DFT results

| Compound | Space group | System | observed | Functional | Result |
|---|---|---|---|---|---|
| gamma-PbCsCl3 | - | - | density 4.24 g/cm³ (orthorhombic, 298 K) | DFT-r2SCAN | density 4.17 g/cc; E_hull (compound itself excluded from the hull) -5 meV per atom; E_coh 3.26 eV/atom |
| VLuO3 perovskite | - | - | - | DFT-PBE | density 8.22 g/cc; E_hull (compound itself excluded from the hull) 30 meV per atom; E_coh 6.65 eV/atom; N(E_F) 0.60 per eV per atom |
| HS2Br3 | P1, No. 1 | - | - | rev-vdW-DF2 | density 3.02 g/cc |
| KMo2F6 | I-4m2 | - | - | r²SCAN+U | density 3.50 g/cc; E_hull (compound itself excluded from the hull) 147 meV per atom |
| Cr3FeLi4O8 | P-4m2, No. 115 | - | - | PBE+U | density 4.26 g/cc |
| SiH3Cl | P2_1/c, No. 14 | - | - | r²SCAN+D4 | density 1.36 g/cc; E_hull (compound itself excluded from the hull) -6 meV per atom |
| IrSiAs | Pmn21 | - | - | DFT-r2SCAN | density 10.03 g/cc; E_coh 5.40 eV/atom; N(E_F) 0.02 per eV per atom |
| VSb | Cmcm, No. 63 | - | - | DFT-r2SCAN | density 6.82 g/cc; E_hull (compound itself excluded from the hull) -19 meV per atom; E_coh 3.88 eV/atom; N(E_F) 0.18 per eV per atom |
| Al2IrLaAs | I4mm, No. 107 | - | - | DFT-PBE | density 7.50 g/cc; E_hull (compound itself excluded from the hull) 154 meV per atom; E_coh 5.23 eV/atom; N(E_F) 0.34 per eV per atom |
| Ga2FeO4 | P2_1/m, No. 11 | - | - | r²SCAN+U | density 4.68 g/cc; E_hull (compound itself excluded from the hull) 67 meV per atom |
| orthorhombic SnSrO3 | Pnma, No. 62 | - | density 6.56 g/cm³ (orthorhombic, powder, X-ray density) | r²SCAN+rVV10 | density 6.43 g/cc; E_hull (compound itself excluded from the hull) -53 meV per atom; E_coh 5.36 eV/atom |
| TbMg6 | R-3m | no spin | - | DFT-PBE | density 2.97 g/cc; N(E_F) 0.55 per eV per atom |
| Cu2SiSe3 | Cc, No. 9 | - | density 5.15 g/cm³ (β, monoclinic) | r²SCAN+D3 | density 5.35 g/cc; E_hull (compound itself excluded from the hull) 17 meV per atom |
| PbLa3C | Pm-3m, No. 221 | - | - | DFT-r2SCAN | density 7.34 g/cc; E_hull (compound itself excluded from the hull) -48 meV per atom; E_coh 5.03 eV/atom; N(E_F) 0.49 per eV per atom |
| AlMg4BiTe4 | R3m, No. 160 | - | - | DFT-r2SCAN | density 4.18 g/cc; E_hull (compound itself excluded from the hull) 21 meV per atom; E_coh 3.01 eV/atom |
| cubic Rb3Sb | Fm-3m | - | Rb3Sb (cubic): density 3.64 g/cm³ (X-ray density) | r²SCAN+rVV10 | density 3.76 g/cc; E_hull (compound itself excluded from the hull) -55 meV per atom; E_coh 1.84 eV/atom |
| BeNaBP2 | I-4m2, No. 119 | - | - | DFT-r2SCAN | density 2.32 g/cc; E_hull (compound itself excluded from the hull) 353 meV per atom; E_coh 3.76 eV/atom |
| TlMgAlF6 | F-43m | - | - | DFT-r2SCAN | density 5.19 g/cc; E_coh 4.78 eV/atom |
| Mo3Nb2K4O16 | Fmm2, No. 42 | - | - | DFT-r2SCAN | density 4.52 g/cc; E_hull (compound itself excluded from the hull) 74 meV per atom; E_coh 5.52 eV/atom |
| UGe2 | P21/m | - | - | DFT-r2SCAN | density 9.77 g/cc; E_hull (compound itself excluded from the hull) 40 meV per atom; E_coh 4.77 eV/atom; N(E_F) 0.55 per eV per atom |
| AlLi4SbO6 | C2, No. 5 | - | - | r²SCAN+U | density 4.25 g/cc; E_hull (compound itself excluded from the hull) -10 meV per atom |
| Bi2CoO6 | P-31m | - | - | r²SCAN+U | density 8.30 g/cc |
| NbLaKRbO5 | P4/nmm, No. 129 | - | - | DFT-r2SCAN | density 4.62 g/cc; E_coh 5.80 eV/atom |
| RuCrO4 | P2_1/m, No. 11 | - | - | r²SCAN+U | density 5.45 g/cc; E_hull (compound itself excluded from the hull) 91 meV per atom; N(E_F) 0.24 per eV per atom |
| CaNa4O3 | P-1, No. 2 | - | - | DFT-r2SCAN | density 2.42 g/cc; E_hull (compound itself excluded from the hull) 80 meV per atom; E_coh 3.61 eV/atom |
| Cs2GeP2 | Ibam, No. 72 | - | - | DFT-PBE | density 3.73 g/cc; E_hull (compound itself excluded from the hull) -8 meV per atom; E_coh 2.83 eV/atom |
| TiCdBa3N4 | P4/nmm, No. 129 | - | - | DFT-r2SCAN | density 5.77 g/cc; E_coh 4.36 eV/atom |
| CuNa2Br4 | C2/m, No. 12 | - | - | DFT-r2SCAN | density 3.61 g/cc; E_hull (compound itself excluded from the hull) 30 meV per atom; E_coh 2.81 eV/atom |
| FeLuO3 | P6_3/mmc, No. 194 | - | FeLuO3 (Pnma): density 8.46 g/cm³ (single crystal, X-ray density, X-ray diffraction) | r²SCAN+rVV10 | density 7.72 g/cc; E_coh 6.42 eV/atom |
| NbLiO2 | P-6m2, No. 187 | - | - | DFT-r2SCAN | density 5.59 g/cc; E_coh 5.98 eV/atom |
| Mo2InKO8 | R-3, No. 148 | - | - | DFT-r2SCAN | density 4.13 g/cc; E_hull (compound itself excluded from the hull) 28 meV per atom; E_coh 5.21 eV/atom |
| BiZnO2I | P4mm | - | - | r²SCAN+rVV10 | density 7.08 g/cc; E_hull (compound itself excluded from the hull) 72 meV per atom; E_coh 3.53 eV/atom |